Calculated properties

When rhombohedral AlO6Y3 (#148) (9 GPa) is calculated with GGA-PBEsol, the enthalpy difference with respect to the R3 structure is -58.88 meV/atom.